Crystal, Case, Method, Remark, Result
clean W(110), "C atom (bonded to 3 H and Pt; one of 2 alike) of intact adsorbed Pt(MeCp)Me3, surface concentration Γ = 0.88 nm⁻²", RPBE ΔSCF on r2SCAN+rVV10 geometries, "its lab check passed, but had no case like this; partly dissociated, with a bond stretched by over 18%; at best metastable, as a reacted form is lower", "binding energy of the C 1s photoemission line (zero at the Fermi level, calibrated using one measured line) 283.16 eV"
bare TiO2 anatase (101) surface, "C atom (bonded to 3 H and C; one of 2 alike) of intact adsorbed iPrOH, surface concentration Γ = 0.86 nm⁻²", HSE06 ΔSCF on r2SCAN+rVV10 geometries, -, "C 1s core-level binding energy (CLBE, from the surface's pre-adsorption vacuum level, aligned to one measured peak) 290.36 eV"
α-cristobalite SiO2(101) surface with 4.9 single silanol groups per nm², "C atom (in a molecule with no bond to the surface; bonded to 2 H, O and C; one of 3 alike) of intact adsorbed B(OEt)3, surface concentration Γ = 0.61 nm⁻²", r2SCAN ΔSCF on r2SCAN+rVV10 geometries, "its lab check passed, but had no case like this", "C 1s core-level binding energy (CLBE, from the surface's pre-adsorption vacuum level, aligned to one measured peak) 292.45 eV"
Ru(0001) with 1 ML of H in fcc sites, "C atom (in a molecule with no bond to the surface; bonded to 2 H, C and S) of intact adsorbed HexSH, surface concentration Γ = 0.99 nm⁻²", r2SCAN ΔSCF on r2SCAN+rVV10 geometries, "its lab check passed, but had no case like this", "binding energy of the C 1s photoemission line (zero at the Fermi level, calibrated using one measured line) 285.07 eV"
pristine p(2×2)-reconstructed Si(100) with buckled dimers, "C atom (in C4H10N; bonded to 3 H and C; one of 2 alike) of reacted SiH2(NEt2)2 (split into C4H12NSi (on Si) and C4H10N (on Si)), surface concentration Γ = 0.42 nm⁻²", r2SCAN ΔSCF on r2SCAN+rVV10 geometries, "its lab check passed, but had no case like this; other products may be lower", "C 1s core-level binding energy (CLBE, from the surface's pre-adsorption vacuum level, aligned to one measured peak) 289.50 eV"
bare monoclinic HfO2(001), "C atom (in C2H5; bonded to 2 H and C, and to Hf of the surface) of reacted AlEt3 (split into C4H10Al (on Hf and O) and C2H5 (on Hf)), coverage 0.95 per nm²", r2SCAN ΔSCF on r2SCAN+rVV10 geometries, "its lab check passed, but had no case like this; the surface is metastable, as it has a lower form; other products may be lower", "C 1s core-level binding energy (CLBE, from the surface's pre-adsorption vacuum level, aligned to one measured peak) 288.47 eV"
hydroxylated monoclinic ZrO2(-111) surface (4.5 bridging OH/nm²), "C atom (bonded to 3 H and Pt; one of 3 alike) of intact adsorbed Pt(MeCp)Me3, surface concentration Γ = 0.75 nm⁻²", PBEsol ΔSCF on r2SCAN+rVV10 geometries, "its lab check passed, but had no case like this", "C 1s core-level binding energy (CLBE, from the surface's pre-adsorption vacuum level, aligned to one measured peak) 288.76 eV"
β-Si3N4(0001) with 6.0 NH2 and 6.0 NH per nm², "C atom (in a molecule with no bond to the surface; bonded to 3 H and C; one of 6 alike) of intact adsorbed Mo(NtBu)2(NMe2)2, coverage 0.67 per nm²", r2SCAN ΔSCF on r2SCAN+rVV10 geometries, "its lab check passed, but had no case like this", "C 1s core-level binding energy (CLBE, from the surface's pre-adsorption vacuum level, aligned to one measured peak) 289.45 eV"
amorphous InGaZnO4 with 6.9 OH per nm², "C atom (bonded to 3 H and In; C-In 2.18 Å) of intact adsorbed (3-dimethylaminopropyl)dimethylindium, coverage 0.86 per nm²", PBEsol ΔSCF on r2SCAN+rVV10 geometries, "its lab check passed, but had no case like this; one small patch, and a learned potential made the glass; the surface is metastable, as it has a lower form; partly dissociated, with a bond stretched by over 18%; a bond of the surface opens", "C 1s core-level binding energy (CLBE, from the surface's pre-adsorption vacuum level, aligned to one measured peak) 288.20 eV"
bare Cu(111), "C atom (bonded to 3 H and C) of intact adsorbed BuPO3H2, coverage 0.67 per nm²", PBEsol ΔSCF on r2SCAN+rVV10 geometries, "its lab check passed, but had no case like this", "binding energy of the C 1s photoemission line (zero at the Fermi level, calibrated using one measured line) 284.42 eV"
bare RuAl(110), "C atom (bonded to H and 2 C, and to Ru of the surface; one of 3 alike) of intact adsorbed CoCp2, coverage 1.00 per nm²", PBEsol ΔSCF on r2SCAN+rVV10 geometries, "its lab check passed, but had no case like this; partly dissociated, with a bond stretched by over 18%; may be in another magnetic state; at best metastable, as a reacted form is lower", "binding energy of the C 1s photoemission line (zero at the Fermi level, calibrated using one measured line) 284.07 eV"
hydroxylated wurtzite ZnO(0001) with a bridging OH density of 5.6 × 10¹⁴ cm⁻², "C atom (bonded to 2 H, C and S) of intact adsorbed EtSH, surface concentration Γ = 0.92 nm⁻²", r2SCAN ΔSCF on r2SCAN+rVV10 geometries, "its lab check passed, but had no case like this; the slab has an unscreened polarization field; the slab's own field lowers the top's lines by roughly 0.2 eV against the substrate's; at best metastable, as a reacted form is lower; a bond of the surface opens", "C 1s core-level binding energy (CLBE, from the surface's pre-adsorption vacuum level, aligned to one measured peak) 289.42 eV"
"hydroxylated hexagonal La2O3(0001), with 10.0 OH per nm²", "C atom (bonded to H and 2 C, and to La of the surface) of intact adsorbed acetylacetone (enol), coverage 0.83 per nm²", r2SCAN ΔSCF on r2SCAN+rVV10 geometries, "its lab check passed, but had no case like this; one of several forms of this termination; the surface is metastable, as it has a lower form; at best metastable, as a reacted form is lower; a bond of the surface opens; a little less sure, as it converged slowly", "C 1s core-level binding energy (CLBE, from the surface's pre-adsorption vacuum level, aligned to one measured peak) 287.34 eV"
"α-Al2O3 (0001) (hydroxylated, bridging OH: 15.3 nm⁻²)", "C atom (bonded to H and 2 C; one of 6 alike) of intact adsorbed Mg(EtCp)2, surface concentration Γ = 0.73 nm⁻²", r2SCAN ΔSCF on r2SCAN+rVV10 geometries, "its lab check passed, but had no case like this; partly dissociated, with a bond stretched by over 18%", "C 1s core-level binding energy (CLBE, from the surface's pre-adsorption vacuum level, aligned to one measured peak) 286.77 eV"
clean Ta(110), "C atom (in C4F2; bonded to C, and to 4 Ta of the surface) of reacted hexafluorobutadiene (split into 4 × F (on Ta) and C4F2 (on Ta)), surface concentration Γ = 0.81 nm⁻²", PBEsol ΔSCF on r2SCAN+rVV10 geometries, "its lab check passed, but had no case like this; other products may be lower", "binding energy of the C 1s photoemission line (zero at the Fermi level, calibrated using one measured line) 283.31 eV"
NH-terminated TiN(111) (1 ML of NH on the sites of the next N layer), "C atom (in C6H18N3Ti; bonded to 3 H and C; one of 2 alike) of the adsorbed product of the step N-Ti(NEtMe)3* + NH3 → N-Ti(NH2)(NEtMe)2* + HNEtMe (earlier: Ti(NEtMe)4 binds at N-H and loses NEtMe as HNEtMe), surface concentration Γ = 1.08 nm⁻²", PBEsol ΔSCF on r2SCAN+rVV10 geometries, "its lab check passed, but had no case like this; an idealized termination; the product may have lower forms; the hole is probably overscreened in this small cell; a charge-transfer final state, so the main line may lie higher", "binding energy of the C 1s photoemission line (zero at the Fermi level, calibrated using one measured line) 285.80 eV"
bare Co(0001), "C atom (in C5MoO5; bonded to O and Mo; one of 3 alike) of the adsorbed product of the step Mo(CO)6 → Mo(CO)5* + CO*, coverage 1.19 per nm²", r2SCAN ΔSCF on r2SCAN+rVV10 geometries, "its lab check passed, but had no case like this; the product may have lower forms", "binding energy of the C 1s photoemission line (zero at the Fermi level, calibrated using one measured line) 285.82 eV"
(10-10)-oriented GaN whose outermost Ga atoms each carry one NH2 and whose outermost N atoms each carry one H, "C atom (in C5H7O2, which has no bond to the surface; bonded to 3 H and C; one of 2 alike) of reacted acetylacetone (enol) (split into C5H7O2 (with no bond to the surface) and H (on N)), surface concentration Γ = 1.01 nm⁻²", r2SCAN ΔSCF on r2SCAN+rVV10 geometries, "its lab check passed, but had no case like this; other products may be lower", "C 1s core-level binding energy (CLBE, from the surface's pre-adsorption vacuum level, aligned to one measured peak) 289.33 eV"
"Si0.5Ge0.5(100), with OH on each dimer's Si and H on its Ge, on alternate sides of the row", "C atom (in C4F6; bonded to 2 C and F) of reacted hexafluorobutadiene (inserted into a surface Ge-Si bond), coverage 0.82 per nm²", HSE06 ΔSCF on r2SCAN+rVV10 geometries, "its lab check passed, but had no case like this; one random arrangement of the alloy; other products may be lower; less sure, as electrons probably drifted into a level that the hole pulls down", "C 1s core-level binding energy (CLBE, from the surface's pre-adsorption vacuum level, aligned to one measured peak) 292.26 eV"
bare Cu2O(111), "C atom (bonded to 2 H, O and C) of intact adsorbed EtOH, coverage 0.81 per nm²", r2SCAN ΔSCF on r2SCAN+rVV10 geometries, "its lab check passed, but had no case like this; another termination may be more stable; the surface is metastable, as it has a lower form; includes a rearrangement of the slab; less sure, as electrons probably drifted into a level that the hole pulls down", "C 1s core-level binding energy (CLBE, from the surface's pre-adsorption vacuum level, aligned to one measured peak) 292.13 eV"
clean Mo(110), "C atom (bonded to 2 F, and to 3 Mo of the surface) of intact adsorbed CF2, surface concentration Γ = 0.89 nm⁻²", PBEsol ΔSCF on r2SCAN+rVV10 geometries, "its lab check passed, but had no case like this; at best metastable, as a reacted form is lower", "binding energy of the C 1s photoemission line (zero at the Fermi level, calibrated using one measured line) 286.80 eV"